DFT results

Crystal	Space group	System	Functional	Remark	Energy of formation [eV per atom]
Sr2NiCu	P63/mmc	-	r2SCAN meta-GGA	-	-0.04
Mn2RuGa3	P4/mmm	-	DFT (PBEsol)	doubtful: it relaxed to a cell whose proportions differ from the given one's by over 8%	-0.16
yttrium(III) selenide	Ia3̄	-	r2SCAN meta-GGA	-	-2.20
Co₆Al₅Ga₃	Pm	Pm site ordering, fraction of unlike pairs = 50%	DFT (PBEsol)	-	-0.44
TiPt₂Si₆	P3̄m1	-	RPA@r2SCAN	-	-0.26
HfZrTiSiS₈	I4̄	-	MACE-MPA-0+D3(BJ) (machine-learned potential)	-	-1.23
MoSbF₆	P3̄	-	DFT-LDA	not the ground state; doubtful: it includes the strain energy of another functional's geometry	-2.32
Cs₂Ba₂STe₂	C2/m	-	DFT-LDA	doubtful: it includes the strain energy of another functional's geometry	-1.42
Ta₂MoO₈	Cmm2	-	SCAN	-	-2.72
TaWO₄	Pmn2₁	-	r2SCAN meta-GGA	-	-2.40
Ce₂MnCuSi₄	Amm2	-	r2SCAN meta-GGA	doubtful: it includes the strain energy of another functional's geometry	-0.54
AgCu₅	P3̄m1	-	rev-vdW-DF2	doubtful: it includes the strain energy of another functional's geometry	0.08
Hf₃Fe₂Cu	P4/mmm	-	r2SCAN meta-GGA	-	-0.14
Rh₂Al₂Si	P3̄m1	-	MACE-MPA-0 (machine-learned potential)	-	-0.80
Co₆RuNi	Pmm2	-	r2SCAN meta-GGA	-	0.06
Ag4SnBi	F-43m	-	r2SCAN+SOC	-	0.13